Computed values

DFT (LDA) predicts that C4Mo3Ti (#156) has an average DOS within approximately ±0.2 eV of the Fermi level of 0.484 states/eV per atom. LAK predicts that CuIn2 (#139) has an average DOS within approximately ±0.2 eV of the Fermi level of 0.352 states/eV per atom. DFT (LDA) predicts that Co2NiPd3Si3 (#6) has an average DOS within approximately ±0.2 eV of the Fermi level of 0.702 states/eV per atom. TPSS gives Co2HfSi2 (#139) an average DOS within approximately ±0.2 eV of the Fermi level of 0.467 states/eV per atom. WC predicts that CoIr2Ru (#12) (+0.8% biaxial strain in the (001) plane) has an average DOS within approximately ±0.2 eV of the Fermi level of 1.174 states/eV per atom, a Fermi-surface average of v_F of 4.138 10⁵ m/s, a spin polarisation in the vicinity of the Fermi level of -8.36 % and a maximum site-projected spin moment of 1.219 μB. DFT-r2SCAN predicts that MgCNi3 (Pm-3m) (at 9 GPa) has an average DOS within approximately ±0.2 eV of the Fermi level of 0.823 states/eV per atom. DFT (LDA) predicts that CoIr2Ru3 (#12) (+1% biaxial strain in the (100) plane, other dimensions held) has an average DOS within approximately ±0.2 eV of the Fermi level of 1.088 states/eV per atom and a maximum site-projected spin moment of 0.003 μB. DFT-r2SCAN predicts that Mo2S2Sb (#11) (-2% biaxial strain in the (001) plane) has an average DOS within approximately ±0.2 eV of the Fermi level of 0.313 states/eV per atom. TPSS predicts that ReSnTe4 (#156) has an average DOS within approximately ±0.2 eV of the Fermi level of 0.830 states/eV per atom. DFT-r2SCAN predicts that a 2D sheet of FeSe4Ta (+3.6% uniaxial strain along a shortest lattice vector) has an average DOS within approximately ±0.2 eV of the Fermi level of 0.252 states/eV per atom, a strain energy of 11.90 meV per atom and an in-plane uniaxial stress (+ tensile, − compressive) of 3.176 N/m. PW91 gives AlGeNa (#129) an average DOS within approximately ±0.2 eV of the Fermi level of 0.138 states/eV per atom. DFT-PBEsol gives Li2AuSn (F-43m) an average DOS within approximately ±0.2 eV of the Fermi level of 0.250 states/eV per atom and a Fermi-surface average of v_F of 10.61 10⁵ m/s.